Computed values

Formula  Method  Ir-N distance (new bond in the first product) [Å]  Ir-N Mayer bond order (new bond in the first product)  Hirshfeld charge on the Ir in the first product [e]  H-Cl distance (new bond in the second product) [Å]  H-Cl Mayer bond order (new bond in the second product)
gas-phase protolytic ligand exchange between IrCl3 and (CH3)2NNH2 forming Ir(CH3N(CH3)NH)Cl2 and HCl  ωB97X-D3(BJ)  1.92  1.55  0.18  1.28  0.99